Computed values

Task: estimate the DD-PBE0 on HSE06 geometries result for a defect pair of a Si vacancy and substitutional P on the Si site in 4H-SiC in P6_3mc (4H polytype, charge -1, spin 1, on the hexagonal site of Si and the quasi-cubic site of Si, about Cs symmetry, nucleus: Si with 4 C at 1.82 to 1.92 Å, 3.68 Å from the atom with the most spin).
Answer: site spin magnetisation (Voronoi-cell integration) 0.003 electrons

Q: What does DD-PBE0 on HSE06 geometries give for a vacancy of N in β-Si3N4 in P63/m (charge +2, spin 1/2, on the N site with 3 Si at a mean 1.73 Å, about Cs symmetry, nucleus: Si with 3 N at 1.68 Å, 3.49 Å from the atom with the most spin) (remark: this charge is never the stable one)?
A: The site spin magnetisation (Voronoi-cell integration) is 0.206 electrons.

Task: estimate the DFT-HSE06 result for a Hf interstitial in c-Si (charge +1, spin 3/2, about Td symmetry, nucleus: Hf with 10 Si at 2.51 to 2.80 Å, part of the defect and with the most spin).
Answer: site spin magnetisation (Voronoi-cell integration) 0.813 electrons, s contribution to the site's PAW-sphere spin magnetisation 0.004 electrons, local p-channel spin population (PAW-sphere projection) 0.006 electrons and integrated d spin density inside the atomic PAW sphere 0.605 electrons

Task: estimate the PBEsol on HSE06 geometries result for a defect pair of a H interstitial and a Si vacancy in α-quartz SiO2 (charge -2, spin 1/2, about C1 symmetry, nucleus: Si with 4 O at 1.60 to 1.68 Å, 3.86 Å from the atom with the most spin).
Answer: site spin magnetisation (Voronoi-cell integration) 0.002 electrons

Task: estimate the r²SCAN on HSE06 geometries result for a Ti interstitial in m-HfO2 (charge +3, spin 1/2, about C1 symmetry, nucleus: Hf with 7 O at 1.99 to 2.34 Å and 1 Ti at 2.57 Å, 2.57 Å from the atom with the most spin).
Answer: site spin magnetisation (Voronoi-cell integration) 0.074 electrons